With HSE06 on r2SCAN+rVV10 geometries, we obtain for single layer SiGeSe2 of SnS type (upper: Si and Se, lower: Ge and Se) (polar initial guess, then relaxed) (remark: not checked against measurements; another form is lower than the polar one) an in-plane 2D polarization of 555 pC/m, an electrostatic potential step (vacuum above minus below) of -0.526 V and an effective charge of a metal atom over its polar displacement of 4.4 e.
Calculations on single layer SiGeTe2 of SnS type (upper: Si and Te, lower: Ge and Te) (polar initial guess, then relaxed) with r²SCAN (remark: not checked against measurements; the polarization's branch is taken from another method; another form is lower than the polar one) yield an in-plane 2D polarization of 444 pC/m and an effective charge of a metal atom over its polar displacement of 6.3 e.
Calculations on an SnS-type monolayer of Si2SeTe (Si and Se above, Si and Te below) (polar initial guess, then relaxed) with LDA (remark: not checked against measurements; rough, as the gap is nearly or fully closed; the polarization's branch is taken from another method; another form is lower than the polar one) yield an in-plane 2D polarization of 392 pC/m and an effective charge of a metal atom over its polar displacement of 7.1 e.